Computed values

Formula  System  Functional  Remark  Entropy of reaction at 298 K and 1 bar [J/(mol K)]  Change in zero-point energy on reaction [kJ mol⁻¹]
gas-phase protolysis Pt(MeCp)(CH3)3 + HCl → Pt(CH3)3Cl + MeCpH  MeCpH: 1-methylcyclopentadiene  ωB97X-D3(BJ)  -  47.0  7.8
gas-phase oxidative addition Ir(acac)(cod) + HCl → IrH(acac)(cod)Cl  acac: acetylacetonate, cod: 1,5-cyclooctadiene  ωB97X-D3(BJ)  -  -150.9  15.1
gas-phase ligand exchange Ru(C2H5)Cp(CO)2 + SiH3N(CH3)2 → Ru(N(CH3)2)Cp(CO)2 + SiH3CH2CH3  -  ωB97X-D3(BJ)  -  -9.9  -2.8
gas-phase ligand exchange SiH3N(CH3)2 + AlH(CH3)2 → SiH4 + Al(N(CH3)2)(CH3)2  -  ωB97X-D3(BJ)  -  -39.6  1.2
gas-phase silylation Mo((CH3)3CN)2(N(CH3)2)2 + Si2H6 → Mo((CH3)3CN)2(N(CH3)2)(SiH3) + SiH3N(CH3)2  -  ωB97X-D3(BJ)  -  16.7  5.5
vapor-phase conversion of ScBr$_3$ and AlH$_3$ into ScHBr$_2$ and AlH$_2$Br by exchange of ligands  -  ωB97X-D3(BJ)  -  29.2  -0.5
vapor-phase conversion of In(CH$_3$)$_3$ and BH$_3$ into InH(CH$_3$)$_2$ and BH$_2$CH$_3$ by exchange of ligands  -  ωB97X-D3(BJ)  -  9.8  1.2
gas-phase reaction Ru(C2H5)Cp(CO)2 + Si(NH2)4 → Ru(NH2)Cp(CO)2 + Si(NH2)3(CH2CH3)  second reactant: a molecular model of an amino group; surface modeled: silicon nitride  ωB97X-D3(BJ)  -  40.2  -4.2
gas-phase reaction Hf(CH3)2Cp2 + cyclo[NHSiH2NHSiH2] → Hf(cyclo[NSiH2NHSiH2])(CH3)Cp2 + CH4  second reactant: a molecular model of a silazane ring of two Si; surface modeled: silicon nitride  ωB97X-D3(BJ)  a structure keeps a stray imaginary mode  -36.5  2.7
the gas-phase protolysis MoH2Cp2 + CH3OH → MoH2(CH3O)Cp + CpH  -  ωB97X-D3(BJ)  -  39.2  -7.0
gas-phase reaction CoCp(CO)2 + Si(NH2)4 → Co(NH2)(CO)2 + Si(NH2)3(cyclo[CHCHCHCHCH])  second reactant: a molecular model of an amino group; surface modeled: silicon nitride  ωB97X-D3(BJ)  a ground state's spin is unsure  72.9  -17.3
the gas-phase ligand exchange IrCl3 + Al(CH3)3 → Ir(CH3)Cl2 + Al(CH3)2Cl  -  ωB97X-D3(BJ)  -  6.8  4.9
the gas-phase reaction WF6 + Si(OCH3)(OSiH3)3 → W(CH3O)F5 + SiF(OSiH3)3  second reactant: a molecular model of a methoxy group; surface modeled: silica  ωB97X-D3(BJ)  -  13.4  0.6
gas-phase reaction MoOCl4 + Si(OSiH3)3 → MoOCl3 + SiCl(OSiH3)3  second reactant: a molecular model of an E′ centre, which is a threefold Si with an unpaired electron; surface modeled: silica  ωB97X-D3(BJ)  -  19.6  2.5
Cu + SiCl$_4$ product channel of the gas-phase CuCl + SiCl$_3$ reaction  -  ωB97X-D3(BJ)  -  -59.8  3.8
the gas-phase protolysis AlF3 + H2O2 → Al(OOH)F2 + HF  -  ωB97X-D3(BJ)  -  -12.2  -4.7
vapor-phase conversion of MoO$_2$F$_2$ and Al(C$_2$H$_5$)$_3$ into MoO$_2$(C$_2$H$_5$)F and Al(C$_2$H$_5$)$_2$F by exchange of ligands  -  ωB97X-D3(BJ)  -  20.7  1.3
gas-phase reaction Si(CH3)3(N(CH3)2) + SiH3NHSiH3 → Si(CH3)3(N(SiH3)2) + HN(CH3)2  second reactant: a molecular model of an imide bridge; surface modeled: silicon nitride  ωB97X-D3(BJ)  -  -20.0  4.8
gas-phase reaction SiCl(CH3)3 + HOSiH2OSiH2OH → Si(CH3)3(OSiH2OSiH2OH) + HCl  second reactant: a molecular model of a pair of neighbouring silanols; surface modeled: silica  ωB97X-D3(BJ)  -  -33.1  -8.4
vapor-phase conversion of ZrCl$_4$ and AlI$_3$ into ZrCl$_3$I and AlClI$_2$ by exchange of ligands  -  ωB97X-D3(BJ)  -  20.0  0.2
gas-phase reaction NH3 + SiH(NH2)3 → H2 + Si(NH2)4  second reactant: a molecular model of a hydride on nitride; surface modeled: silicon nitride  ωB97X-D3(BJ)  -  -49.9  -14.4
vapor-phase oxidative addition (OA) step Mo(CO)5 + SiH4 → MoH(SiH3)(CO)5  -  ωB97X-D3(BJ)  a species has a lower, rearranged form  -128.6  2.6
the gas-phase protolysis SiH2Cl2 + CH3OH → SiH2ClOCH3 + HCl  -  ωB97X-D3(BJ)  -  -6.9  -8.9
the gas-phase insertion WO2Cl2 + SiF2 → WO2(SiClF2)Cl  -  ωB97X-D3(BJ)  a species has a lower, rearranged form  -153.8  6.7
vapor-phase conversion of AlF$_3$ and Al(CH$_3$)$_3$ into Al(CH$_3$)F$_2$ and Al(CH$_3$)$_2$F by exchange of ligands  -  ωB97X-D3(BJ)  -  19.6  1.5
homogeneous gas-phase silylation step MoF$_6$ + SiH$_4$ → Mo(SiH$_3$)F$_5$ + HF  -  ωB97X-D3(BJ)  -  25.8  2.7
the gas-phase oxidative addition WCp2 + Si2H6 → W(SiH3)2Cp2  -  ωB97X-D3(BJ)  -  -197.2  19.1
abstraction TiBr$_4$(g) + SiH$_3$(g) → TiBr$_3$(g) + SiH$_3$Br(g)  -  ωB97X-D3(BJ)  -  20.7  8.3
vapor-phase conversion of ZrF$_4$ and AlH$_3$ into ZrHF$_3$ and AlH$_2$F by exchange of ligands  -  ωB97X-D3(BJ)  -  23.9  2.2